Simulation summary

- PtSi₂ (Pnnm): r2SCAN nearest-neighbour Si–Si distance 2.36 Å, first-neighbor distance r(Pt–Si) 2.46 Å
- InAg₃F₇ (Cm): r2SCAN average Bader charge of Ag 0.98 e, average Bader charge of In 2.20 e, average Bader charge of F -0.73 e
- Sr₂PtCmO₆ (P2₁/c): r2SCAN Drude plasma energy ħΩ_p 1.03 eV, RMS Fermi velocity 0.86 ×10⁵ m/s, resistivity–mean free path product (ρλ) 43.6 ×10⁻¹⁶ Ω m², minimum plasma frequency 0.96 eV, ωp,max 1.12 eV, product of resistivity and electron mean free path along the most favourable axis 36.7 ×10⁻¹⁶ Ω m²
- AlGa₂Hf₂ (Fdd2): r2SCAN first-neighbor distance r(Ga–Al) 2.53 Å, first-neighbor distance r(Hf–Ga) 2.80 Å
- EuTcP₂O₈ (C2/m): r2SCAN cell volume per atom 12.7 Å3/atom
- Zn2Ga6Sn (C2/m): r2SCAN electronic density of states N(EF) with SO coupling 0.34 per eV per atom
- Al₃IrZr₃Si₂ (P-62m): r2SCAN ΔHf -0.85 eV per atom
- ZnBa₄ (Pm-3m): r2SCAN ε2 at 3 eV excluding the intraband (Drude) term 2.7, ε2 at 5 eV excluding the intraband (Drude) term 2.5
- InAu₄Ba₅ (P4/mmm): r2SCAN λ_dip (reflectance) 400 nm, reflectivity at the dip 15 %
- Np₃PaSr₄N₈ (R-3m): r2SCAN first-neighbor distance r(Pa–N) 2.36 Å, first-neighbor distance r(Np–N) 2.39 Å, first-neighbor distance r(Sr–N) 2.70 Å
- BiCe₂I₂ (R-3m): r2SCAN+rVV10 computed fundamental gap including spin–orbit effects 0.00 eV
- Al₃AuZr₃Ge₂ (P-62m): r2SCAN computed band gap 0.00 eV